First-principles data

compound & symmetry & method & calculated band gap [eV] \\
\hline
ZrCl4 & I-42m & PBEsol0 & 6.5 \\
Hg5Zn2Te7 & I-4m2 & r²SCANh & 0.4 \\